Computed values

crystal, case, functional, remark, "core-level Hf 4f7/2 binding energy (from the vacuum level of the adsorbate-free surface, calibrated to one measured line) [eV]"
"hydroxylated monoclinic HfO2(-111) surface (2.3 terminal OH/nm², 2.3 bridging OH/nm²)", "surface Hf atom (bonded to 6 O, and to Cl of the adsorbate; 1.6 Å below the adsorbate-free surface's top heavy atom; one of 2 alike) beside the adsorbed product of the step O-H* + SiCl4 → O-SiCl3* + HCl, at a coverage of 0.76/nm²", PBEsol ΔSCF on r²SCAN+rVV10 geometries, "its lab check passed, but had no case like this; its calibration, in a metal, may not carry over; the product may have lower forms; less sure for a transition metal in a compound", 21.19